Calculated properties

diamond cubic silicon (space group Fd-3m), Fe_i–Zn_Si complex, charge -1, spin 3/2, about C3v symmetry, nucleus: Si with 4 Si at 2.34 to 2.39 Å and 1 Fe at 2.46 Å, 2.46 Å from the atom with the most spin, mean of 3 alike | DD-PBE0 on HSE06 geometries | net spin on the atom (in its Voronoi cell) 0.037 electrons